First-principles data

SnPdSe$_4$, neutral Sn-site vacancy (V$_{Sn}$) in a sheet, 36-atom cell | r²SCAN | ionization potential: 5.59 eV
ScMoC2 (P63/mmc), (11-20) surface, 4.7 Å film | HSE | calculated band gap: 0.00 eV
CuCo$_2$NbTa$_2$ (I4/mmm) | HSE | formation energy: 0.21 eV per atom
Sc4Pt3Ga (R-3m), (11-20) surface, 6.9 Å film | HSE | calculated band gap: 0.00 eV
SnGeSeTe (R3m), (11$\bar{2}$0)-oriented surface, 8.4 Å film | r²SCAN | mean distance to the nearest neighbour: 2.692 Å | distance between the film's outermost nuclei: 6.327 Å | shortest distance between two atoms: 2.633 Å
rhombohedral CuLaO$_3$, neutral La-on-Cu antisite (La$_{Cu}$), 40-atom cell | r²SCAN | density of states within about 0.4 eV of the Fermi level: 0.212 states/eV per atom
AuAl (I4/mcm), Ni substituting for Al, 1 in 16 | GGA-PBEsol | density of states within about 0.4 eV of the Fermi level: 0.326 states/eV per atom
Ag5Sn (C2/m), (100) surface, 9.5 Å film | r²SCAN | mean distance to the nearest neighbour: 2.918 Å | distance between the film's outermost nuclei: 7.425 Å | shortest distance between two atoms: 2.898 Å